DFT results

amorphous GeSe, one H2O molecule, at one cell's bottleneck, centred 2.62 Å from the nearest atom of the undisturbed glass, closest contact H to Se 2.33 Å, at the transition state by r2SCAN+rVV10 (remark: a learned potential made the glass) -> Bader charge of the molecule -0.08 e, longest bond length in the molecule 0.977 Å, largest displacement of an atom of the glass 0.46 Å, strain energy of the glass 0.27 eV